Calculated properties

Task: estimate the PBEsol result for tetragonal RbLiO [P4/nmm] (remark: doubtful).
Answer: electron effective mass m* 0.37 m_0